Simulation summary

Calculations on the band of the antisymmetric stretch of H bonded to two Si (one mode per cell) at the reacting site after the step SiH2Cl* → SiH* + HCl(g) (at two bonded surface atoms (Ge-SiH2Cl and Ge-H)) on H/Si(110) (H-capped everywhere but the reacting site) (1.3 nm² surface cell) with GGA-PBEsol (remark: not checked against measurements; the product may have lower forms) yield an infrared intensity (per cell, field normal to the surface) of 52 km/mol.
With GGA-PBEsol, we obtain for the band of the symmetric Si-N stretch of N bonded to two C and Si (one mode per cell) at the reacting site after the step O-H* + SiMe2(NMe2)2 → O-SiMe(NMe2)2* + CH4 on α-cristobalite SiO₂(101) surface with 4.9 single silanol groups per nm² (1.6 nm² surface cell) (remark: not checked against measurements; the product may have lower forms; less sure, as it couples to atoms that were held; rough, from few k-points) an infrared intensity (per cell, summed over both in-plane directions) of 26 km/mol.